With r²SCAN+rVV10, we obtain for MoAu3P2 (Pm) a mean atomic volume of 16.1 A^3/atom. Calculations on TlFeTe2 (C2/m) with r²SCAN+rVV10 yield a ρ of 6.96 g/cc, a signed distance to the hull of all other phases (positive above) of 6 meV atom⁻¹ and an atomisation energy per atom of 3.26 eV atom⁻¹. With r2SCAN, we obtain for Au2RuMoO6 (P1) a net spin moment of 0.08 μ_B/atom. Calculations on Mn3AlC (Pm-3m) with r2SCAN yield a shear modulus G of 79 GPa and a modulus of elasticity in tension of 193 GPa. With r2SCAN, we obtain for Cs4CdSbAs (R3m) a bulk modulus K of 11 GPa. Calculations on Pt2GaSe5F (Cmc2_1) with r²SCAN+rVV10 yield a mean atomic volume of 20.6 A^3/atom. Calculations on LiNbCrB6 (P63/mmc) (no spin) with r2SCAN yield a theoretical energy gap of 0.00 eV. With r2SCAN, we obtain for Fe4C (I4/mmm) a bulk modulus K of 162 GPa. Calculations on Li2CrNbO4 (P6_3/mmc) with r2SCAN yield a bulk modulus K of 153 GPa. With r²SCAN+U, we obtain for BaCoF4 (Cmc2_1) a shear modulus G of 26 GPa and a modulus of elasticity in tension of 69 GPa. With r²SCAN+rVV10, we obtain for wurtzite MgSe (P6_3mc) a shear modulus G of 17 GPa and a modulus of elasticity in tension of 45 GPa. With r2SCAN, we obtain for Ni3Ga2As (Pmn21) a mean atomic volume of 13.3 A^3/atom. Calculations on beta-LiAsSe2 with r²SCAN+rVV10 yield a ΔEf of -0.64 eV atom⁻¹. With r2SCAN, we obtain for Fe4Ir (I4/m) a net spin moment of 2.40 μ_B/atom. Calculations on Fe7OsPt8 (I4/mmm) with r2SCAN yield a μ0H_a (r2SCAN, self-consistent) of 22.8 T, a self-consistent r2SCAN magnetic hardness parameter of 2.95, a (BH)max upper limit (r2SCAN, self-consistent) of 343 kJ/m³ and a magnetization μ_0M (r2SCAN) of 1.31 T. Calculations on YMoSe3 (P2_1/c) (no spin) with r²SCAN+rVV10 yield a ΔEf of -1.28 eV atom⁻¹. Calculations on LiBa2Al(BF4)2F6 (R3) with r2SCAN yield a net spin moment of 0.00 μ_B/atom. Calculations on Ni4AgZn4Al (P4/mmm) with r²SCAN+rVV10 yield a mean atomic volume of 12.3 A^3/atom. With r²SCAN+rVV10, we obtain for Y3AlSb4 (Pmm2) (no spin) a mean atomic volume of 29.8 A^3/atom. With r²SCAN+rVV10, we obtain for Ga3P4 (P1) a mean atomic volume of 20.0 A^3/atom. Calculations on ordered AlAs0.8P0.2 (I-4) with r²SCAN+rVV10 yield a theoretical min. direct gap of 2.17 eV. With r2SCAN, we obtain for SbB2O2F5 (P-1) a ρ of 3.33 g/cc, a signed distance to the hull of all other phases (positive above) of 16 meV atom⁻¹ and an atomisation energy per atom of 5.13 eV atom⁻¹. With r2SCAN, we obtain for Ba2GeO3 (P-3) a net spin moment of 0.00 μ_B/atom. With r²SCAN+U, we obtain for Ni2MnO4 (P-1) a highest magnetic moment on any atom of 3.36 μB, a spontaneous magnetization of 0.81 T and an energy advantage of parallel spin alignment over the best alternative arrangement of 20.3 meV per magnetic atom.